Compound, System, Theory, Remark, "Surface segregation energy from a substitutional site in bulk Mo, solute left at its as-cleaved site (negative if bound) [eV]"
Mg at the Σ5 (001) twist boundary in body-centred cubic Mo, one solute atom per 0.99 nm², r²SCAN, not checked against measurements, -1.67